Calculated properties

r2SCAN ΔSCF on r2SCAN+rVV10 geometries run on bare NiAl(110), O atom (in C3NiO3; bonded to C; O-C 1.14 Å) of reacted Ni(CO)4 (split into C3NiO3 (on Al and Ni) and CO (on Ni)), coverage 1.08 per nm² (remark: not checked against measurements; other products may be lower; a charge-transfer final state, so the main line may lie higher) finished: ΔEB(O 1s) relative to C-bonded O in Ni(CO)4 gas with the surface's pre-adsorption work function added = -2.62 eV, electronic relaxation part of the work-function-corrected oxygen 1s XPS shift vs. O attached to C in Ni(CO)4 vapour (Φ of the adsorbate-free surface added) = -2.65 eV
HSE06 ΔSCF on r2SCAN+rVV10 geometries run on α-cristobalite SiO2(101) surface with 4.9 single silanol groups per nm², O atom (in H3O3Si; bonded to O and Si) of the adsorbed product of the step O-SiH3* + O3 → O-SiH2(OOOH)* (earlier: SiH3(NiPr2) binds at O-H and loses NiPr2 as HNiPr2), coverage 0.61 per nm² (remark: not checked against measurements; the product may have lower forms) finished: ΔEB(O 1s) relative to O-bound O in O3 gas = -2.82 eV
LAK ΔSCF on r2SCAN geometries run on amorphous oxide of In and Ga in the atomic ratio 1:1, O atom (neighbours Ga at 1.92 Å (which has 4 O), In at 2.12 Å (5 O), In at 2.15 Å (5 O); 2.53 Å from the defect) at an O vacancy (charge 0; the missing O was bonded to 3 Ga; nearest metals Ga at 1.5 Å, Ga at 1.7 Å, Ga at 2.5 Å, In at 3.0 Å and Ga at 3.3 Å) (remark: not checked against measurements; a learned potential made the glass) finished: O 1s chemical shift in binding energy, referenced to the average of all O sites in the defect-free film = -0.31 eV
HSE06 ΔSCF run on amorphous Al2O3 on amorphous InGa3Zn2O8, O atom (bonded to 3 Al at 1.74 to 1.99 Å; 2.5 Å from the defect's centre; 5.3 Å into the amorphous Al2O3 from the interface) at an O vacancy (charge +2; 5.2 Å into the amorphous Al2O3 from the interface) in a stack (remark: atoms' shifts narrowly missed their lab check; one small model of the interface) finished: O 1s BE shift vs. the same atom without the defect = 0.98 eV
PBEsol ΔSCF on HSE06 geometries run on HfO2 on GaN(0001), O atom (bonded to 3 Hf at 2.04 to 2.16 Å; 5.2 Å into the amorphous HfO2 from the interface at the N face (000-1) of GaN) in a stack (remark: atoms' shifts narrowly missed their lab check; one small model of the interface) finished: O 1s CLS vs. mean BE inside a-HfO2 = -0.40 eV, O 1s binding energy shift without final-state screening, measured from the average line inside the amorphous HfO2 = -0.38 eV, final-state contribution to the O 1s core-level shift relative to the mean line inside the amorphous HfO2 = -0.02 eV
HSE06 ΔSCF on r2SCAN+rVV10 geometries run on monoclinic ZrO2(-111) hydroxylated to 4.5 bridged OH groups/nm², O atom (bonded to C, and to Zr of the surface; accepting an H bond from O) of intact adsorbed HCOOH, coverage 0.75 per nm² (remark: not checked against measurements; at best metastable, as a reacted form is lower; a bond of the surface opens) finished: ΔBE(O 1s) vs. O bonded to C in HCOOH(g) = -3.16 eV
PBEsol ΔSCF on r2SCAN+rVV10 geometries run on clean NiSi(010) surface (indexed in Pnma with b as the shortest axis), O atom (in CO; bonded to C) of reacted Cr(CO)6 (split into C5CrO5 (on Ni and Si) and CO (on Ni)), coverage 0.89 per nm² (remark: not checked against measurements; the thin slab distorts; the surface is metastable, as it has a lower form; other products may be lower) finished: ΔEB(O 1s) relative to C-bonded O in Cr(CO)6 gas with the surface's pre-adsorption work function added = -2.48 eV
HSE06 ΔSCF on r2SCAN geometries run on amorphous In-Zn oxide (In:Zn = 1:1), O atom (neighbours Zn at 1.92 Å (which has 4 O), Zn at 2.02 Å (4 O), In at 2.13 Å (6 O), Zn at 2.45 Å (5 O); 2.28 Å from the defect) at an O vacancy (charge 0; the missing O was bonded to 1 In and 3 Zn; nearest metals In at 1.5 Å, Zn at 1.7 Å, Zn at 2.4 Å, Zn at 2.4 Å and In at 3.4 Å) (remark: not checked against measurements; a learned potential made the glass) finished: O 1s chemical shift in binding energy, referenced to the average of all O sites in the defect-free film = -0.48 eV
r2SCAN ΔSCF run on anatase TiO2, Y-on-Ti substitution, charge -1, atom: O with 2 Ti at 1.91 to 1.93 Å and 1 Y at 2.24 Å, 2.2 Å from the defect (remark: such values missed their lab check) finished: ΔEB(O 1s) relative to the perfect crystal = -0.36 eV, O 1s BE shift due to initial-state effects, relative to the perfect lattice = -0.40 eV, ΔEB(O 1s) due to final-state effects (vs. the pristine host) = 0.04 eV
HSE06 ΔSCF on r2SCAN geometries run on reduced-density amorphous InGaZnO4 (ρ = 5.53 g cm⁻³), O atom (neighbours Zn at 1.95 Å (which has 4 O), Zn at 1.96 Å (5 O), In at 2.21 Å (6 O), In at 2.28 Å (6 O)), defect-free, quenched sample 8 (remark: not checked against measurements; a learned potential made the glass) finished: O 1s chemical shift in binding energy, referenced to the average of all O sites in the defect-free film = -0.85 eV
r2SCAN ΔSCF on r2SCAN+rVV10 geometries run on fluorinated monoclinic HfO2(-111), with 18.3 F per nm², O atom (bonded to H and C, and to Hf of the surface; donating an H bond to F) of intact adsorbed EtOH, coverage 0.76 per nm² (remark: not checked against measurements; the surface is metastable, as it has a lower form; a bond of the surface opens) finished: core-level O 1s binding-energy shift (relative to O bonded to H and C in gaseous EtOH) = 1.01 eV, initial-state part of the O 1s shift (relative to O bonded to H and C in gaseous EtOH) = 2.92 eV, final-state (screening) part of the O 1s shift (relative to O bonded to H and C in gaseous EtOH) = -1.91 eV
HSE06 ΔSCF on r2SCAN+rVV10 geometries run on amorphous Si3N4 bearing 4.3 NH2 groups and 4.3 NH groups per square nanometer, O atom (in CH3O3S; bonded to S; one of 2 alike) of reacted MeSO3H (split into CH3O3S (on Si) and H (on N)), coverage 0.86 per nm² (remark: not checked against measurements; one small patch, and a learned potential made the glass; the surface is metastable, as it has a lower form; other products may be lower) finished: O 1s binding energy shift relative to O bonded to S in gas-phase methanesulfonic acid = -1.81 eV
HSE06 ΔSCF on r2SCAN geometries run on bixbyite In2O3 [Ia-3], Ir on In's site, charge 0, on the In site with 6 O at 2.18 Å, atom: O with 1 Ir at 2.09 Å and 3 In at 2.16 to 2.22 Å, 2.1 Å from the defect (remark: such values missed their lab check) finished: ΔEB(O 1s) relative to the perfect crystal = 0.11 eV
r2SCAN ΔSCF run on amorphous In-Ga-Zn oxide (In:Ga:Zn = 5:1:6), O atom (of a hydroxyl; neighbours Zn at 2.03 Å (which has 4 O), In at 2.16 Å (5 O); H at 1.018 Å; 1.02 Å from the defect) at interstitial H (charge -1; as a hydroxyl; nearest metals Zn at 2.3 Å, In at 2.6 Å, In at 2.8 Å, Zn at 2.9 Å and In at 2.9 Å) (remark: a learned potential made the glass; it may ionize in a larger cell; metals trap two of the electrons, and in HSE06 such forms are almost never as stable as charge +1; without the cell's charged background, about 0.2 eV higher per unit of positive charge) finished: O 1s chemical shift in binding energy, referenced to the average of all O sites in the defect-free film = 0.82 eV
HSE06 ΔSCF run on SiO2 film on the Si(001) substrate in model 3, O atom (bonded to 2 Si at 1.60 Å with an angle of 162°; 3.2 Å from the defect's centre; 2.2 Å into the amorphous SiO2 from the interface) at a Si dangling bond (backed by three Si) with added F (charge 0; 0.1 Å into the Si from the interface) in a stack (remark: atoms' shifts narrowly missed their lab check; one small model of the interface) finished: O 1s BE shift vs. the same atom without the defect = -0.11 eV
r2SCAN ΔSCF run on amorphous oxide of In and Zn in the atomic ratio 1:5, O atom (neighbours Zn at 1.93 Å (which has 4 O), Zn at 1.95 Å (3 O), In at 2.01 Å (5 O); 2.89 Å from the defect) at an O vacancy holding one H (charge +1; as H on metal; the missing O was bonded to 4 Zn; nearest metals Zn at 1.8 Å, Zn at 1.8 Å, Zn at 2.4 Å, Zn at 2.9 Å and Zn at 3.1 Å) (remark: not checked against measurements; a learned potential made the glass; without the cell's charged background, about 0.2 eV higher per unit of positive charge) finished: O 1s chemical shift in binding energy, referenced to the average of all O sites in the defect-free film = -0.84 eV